Simulation summary

Compound, Space group, System, Method, Moment within spheres of topmost atoms (Ni) [μB], Moment within spheres of topmost atoms (Fe) [μB]
NiFeO(PO4), Pnma, "(010) face, terminated by half a plane of Ni, with O beneath", r2SCAN+U, 1.62, 3.84